## Mn3GaAl5Ge in #63
r²SCAN results
remark: the magnetic order is undecided
largest atomic moment: 3.34 μB
magnetisation: 0.20 T
size of the spin polarisation at Fermi level: 11 %
lead of parallel spins over the best other order: -1 meV per magnetic atom